Calculated properties

With MACE-MPA-0 (machine-learned potential), we obtain for trigonal InPbSb (P3m1) a volume of 32.2 Å³/atom.